DFT results

diamond-cubic Ge [Fd-3m], S on Ge's site, charge +2, no free-carrier scattering, 1e20 defects/cm³, 300 K, relaxation-time approximation; r²SCAN + T-matrix and Boltzmann transport (remark: this method missed its lab check on dopants that give free carriers); phonon frequency (below which 50% of the heat is carried) 1.3 THz; phonon mean free path (below which 50% of the heat is carried) 550 nm
zinc-blende InP, gold interstitial defect, q = +1, defect density 1×10²⁰ cm⁻³, RTA at 300 K, without phonon-carrier scattering; PBEsol (partly with r²SCAN force constants) + T-matrix and Boltzmann transport (remark: the same calculation in r2SCAN missed its lab check on dopants that give free carriers; the defect's scattering is probably a little low; rough, as an atom is too loosely held to be harmonic); phonon frequency (below which 50% of the heat is carried) 0.84 THz; phonon mean free path (below which 50% of the heat is carried) 160 nm
monoclinic HfO2 [P21/c, monoclinic], gold-on-hafnium substitution, defect charge -3, off-center Au resembling an interstitial next to a vacancy, scattering by free carriers excluded, 1e20 defects per cm³, at 300 K within the RTA; HSE06 (partly with r²SCAN force constants) + T-matrix and Boltzmann transport (remark: the same calculation in r2SCAN missed its lab check on dopants that give free carriers; the defect's scattering is probably a little low; the host's anharmonic force constants fit less well than usual); phonon frequency (below which 50% of the heat is carried) 2.3 THz; phonon mean free path (below which 50% of the heat is carried) 17 nm
3C-SiC, sodium-on-carbon substitution, charge state +2, 1 unpaired electron, off-center Na, free-carrier scattering neglected, defect concentration 1×10²⁰ cm⁻³, T = 300 K, RTA; r²SCAN + T-matrix and Boltzmann transport (remark: this method missed its lab check on dopants that give free carriers; the defect's scattering is probably a little low; leaves out scattering by the defect's spin or reorientation; rough, as an atom is too loosely held to be harmonic); phonon frequency (below which 50% of the heat is carried) 3.0 THz; phonon mean free path (below which 50% of the heat is carried) 410 nm
cubic BP, copper-on-boron substitution, q = -2, defect density 1×10²⁰ cm⁻³, RTA at 300 K, without phonon-carrier scattering; PBEsol (partly with r²SCAN force constants) + T-matrix and Boltzmann transport (remark: the same calculation in r2SCAN missed its lab check on dopants that give free carriers; from a small supercell, whose images affect the defect strongly); phonon frequency (below which 50% of the heat is carried) 3.0 THz; phonon mean free path (below which 50% of the heat is carried) 400 nm
rutile SnO2 [P42/mnm, tetragonal], copper-on-tin substitution, within the relaxation time approximation at 300 K, 1 × 10^20 defects per cm^3, each with charge -1 and 2 unpaired electrons, no scattering by free carriers; PBEsol (partly with r²SCAN force constants) + T-matrix and Boltzmann transport (remark: the same calculation in r2SCAN missed its lab check on dopants that give free carriers; the defect's scattering is probably a little low; leaves out scattering by the defect's spin or reorientation); phonon frequency (below which 50% of the heat is carried) 2.7 THz; phonon mean free path (below which 50% of the heat is carried) 65 nm
wurtzite GaN [P63mc], interstitial Na, charge +1, no free-carrier scattering, 1e20 defects/cm³, 300 K, relaxation-time approximation; r²SCAN + T-matrix and Boltzmann transport (remark: this method missed its lab check on dopants that give free carriers; the defect's scattering is probably a little low); phonon frequency (below which 50% of the heat is carried) 2.2 THz; phonon mean free path (below which 50% of the heat is carried) 980 nm
zinc-blende BN, titanium interstitial defect, neutral defects, 1 × 10²⁰ cm⁻³, 300 K, RTA; r²SCAN + T-matrix and Boltzmann transport (remark: this method missed its lab check); phonon frequency (below which 50% of the heat is carried) 4.8 THz; phonon mean free path (below which 50% of the heat is carried) 570 nm